As2 Ga3 In2 Sb3 (space group R3m), -1% biaxial strain in the (10-10) plane by PBEsol (remark: without LO-TO splitting) → maximum zone-center phonon frequency (no LO-TO splitting) 250 1/cm
Br1 I2 Sc1 (space group C2/m), at 1.5 GPa by HSE06+D3 → distance from Sc to its farthest first-shell neighbor 2.856 Å, relative change in volume ΔV/V0 -9.022 %
Br1 Cl4 Hf2 I3 (space group P1) by PET-OMat-S+D3(BJ) (machine-learned potential) → G_VRH 6.23 GPa, Young's modulus E in the Hill approximation 15.59 GPa, highest Gamma-point phonon wavenumber of the calculated cell 290.6 1/cm, E_mix (ref. HfCl2Br2 and HfCl2I2, both P2/c) 1.460 meV per atom, isotropic Poisson ratio (VRH) 0.252
Ga4 Sb2 Sn1 Te1 (space group I-42m) by PBEsol → compression modulus 47 GPa
CaPd3B (space group P4mm), +1.5% shear strain between [001] and [110] by r2SCAN → calculated band gap Eg 0.00 eV
Ag1 Cd2 Cu1 Ga2 Se6 (space group P1) by r²SCAN+rVV10 → average volume per atom 24.7 Å³ per atom
Ga3 Hf1 Rh6 Zr2 (space group Immm) by PET-MAD-S 1.6 (machine-learned potential) → G_VRH 64.31 GPa, Young's modulus E in the Hill approximation 172.5 GPa, highest Gamma-point phonon wavenumber of the calculated cell 221.3 1/cm, E_mix (ref. HfRh2Ga and ZrRh2Ga, both I4/mmm) -2.678 meV per atom, isotropic Poisson ratio (VRH) 0.342, longitudinal sound velocity vl (polycrystalline) 5.029 km/s
CaAg4P2 (space group Cmmm), at 10 GPa by r2SCAN → density of states within about 0.2 eV of the Fermi energy 0.224 states/eV per atom
LaAuAsH (space group P3m1) by DD-r²SCANH → calculated band gap Eg 0.93 eV
Bi1 Cu4 In4 Sb3 (space group P-43m) by revTPSS (remark: doubtful: it includes the strain energy of another functional's geometry) → heat of formation 0.07 eV per atom
SrAgSi3 (space group I4mm), +2.4% biaxial strain in the (110) plane by r²SCAN-L → average volume per atom 20.4 Å³ per atom
Ag1 La1 Sr1 Y1 (space group P4mm), on the lattice of CaLaYAg by PBEsol → ab-plane electron-phonon resistivity at 300 K 65.02 μΩ·cm, phonon-induced electrical resistivity in the c direction at 300 K 59.62 μΩ·cm, electron-phonon coupling strength λ 0.536, electron mean free path λ (300 K) 3.203 nm
ordered Sn0.125Si0.375Ge0.5 (space group P-43m) by SOGGA11 → average volume per atom 22.8 Å³ per atom
Cu3Au-type PtCu3 by PBEsol+SOC → average volume per atom 12.3 Å³ per atom
gittinsite (CaZrSi2O7) by r2SCAN → static relative permittivity 11.1
Au3 Rb1 Te2 (space group P-3m1) by PBEsol → heat of formation -0.27 eV per atom